{"formula": "diamond cubic Si", "sg": "Fd-3m", "case": "S on Si's site next to interstitial O, charge +1, spin 1/2, about C1 symmetry, nucleus: Si with 4 Si at 2.35 to 2.36 Å, 3.66 Å from the atom with the most spin", "xc": "PBEsol on HSE06 geometries", "net spin on the atom (in its Voronoi cell) [electrons]": 0.025}
{"formula": "4H-SiC", "sg": "P6_3mc", "case": "F substitutional on C, 4H polytype, charge +2, spin 1/2, on the quasi-cubic site of C, about Cs symmetry, nucleus: Si with 4 C at 1.88 to 1.89 Å, 3.14 Å from the atom with the most spin", "xc": "PBEsol on HSE06 geometries", "remark": "this charge is never the stable one", "net spin on the atom (in its Voronoi cell) [electrons]": 0.018}